First-principles data

Q: What does DFT-PBEsol give for Y₃In₄ in R-3, #148?
A: The density of states within about 0.4 eV of the Fermi energy is 0.636 states/eV per atom.

Q: What does HISS give for the (100) surface of BaAg2BSe4 in I-42m (17.0 Å film)?
A: The density of states within about 0.2 eV of the Fermi energy is 0.290 states/eV per atom.

Q: What does MACE-MPA-0+D3(BJ) (machine-learned potential) give for the point defect Mg_{Ba} in cubic perovskite BaZrO₃ (1 in 8)?
A: The substitution energy is 2.65 eV.

Q: What does DFT-HSE06 give for CaMnRuSi₂ (1 0 0) in I-4m2, #119 (6.0 Å film)?
A: The workfunction is 3.99 eV.

Task: estimate the DFT-HSE06 result for the (11-20) surface of Cd5S3Te2 in R3m (4.3 Å film).
Answer: average nearest-neighbour interatomic distance 2.551 angstrom, film thickness (nucleus to nucleus) 3.165 angstrom and shortest interatomic distance 2.456 angstrom

Task: estimate the DFT-HSE06 result for Nb₅V (1 0 0) in C2/m, #12 (9.7 Å film).
Answer: workfunction 3.65 eV

Task: estimate the DFT-HSE06 result for GeBi₂Te₄ in R-3m, #166.
Answer: computed largest gap near E_F 1.023 eV and computed energy gap between occupied and unoccupied states 1.023 eV
In the lab, GeBi2Te4 (R-3m) shows a band gap of 0.2 eV (0 K).

Q: What does DFT-HSE06 give for Y₃Sc₂InN₆ in Cmmm, #65?
A: The atomic volume is 13.2 Å3/atom.

Q: What does DFT-PBEsol give for TaRuCu₂ in I4/mmm, #139?
A: The density of states within about 0.4 eV of the Fermi energy is 0.371 states/eV per atom.

Task: estimate the DFT-r2SCAN result for the (001) surface of Y2Pt6Si in C2/m (11.7 Å film).
Answer: E_surf 0.95 J/m²

Q: What does r²SCAN+rVV10 give for the neutral point defect V_{Hf} (site 2 of 3) in ordered Hf₀.₇₅Zr₀.₂₅SSe in P2/m, #10 (24-atom cell)?
A: The computed largest gap near E_F is 1.014 eV and the computed energy gap between occupied and unoccupied states is 1.014 eV.

Q: What does DFT-PBEsol give for CoPt4 in R-3m?
A: The min. optical phonon freq. at Γ (imag. as negative) is 46.74 cm⁻¹.